{"compound": "NiSi", "space_group": "Pnma", "system": "randomly placed Ge atoms on Si sites, 6.2 per 100 lattice sites, or 12% of the Si sites", "method": "DFT (PBEsol)", "shortest Ge–Ge distance [Å]": 2.73, "shortest Ge–Si distance [Å]": 2.67, "shortest Ge–Ni distance [Å]": 2.29, "shortest Si–Si distance [Å]": 2.62, "shortest Si–Ni distance [Å]": 2.23, "shortest Ni–Ni distance [Å]": 2.59}
{"compound": "MoSi2", "space_group": "#139", "system": "randomly placed Ge atoms on Si sites, 5.8 per 100 lattice sites, or 9% of the Si sites", "method": "DFT (PBEsol)", "shortest Ge–Ge distance [Å]": 2.64, "shortest Ge–Mo distance [Å]": 2.59, "shortest Ge–Si distance [Å]": 2.60, "shortest Mo–Mo distance [Å]": 3.17, "shortest Mo–Si distance [Å]": 2.55, "shortest Si–Si distance [Å]": 2.56}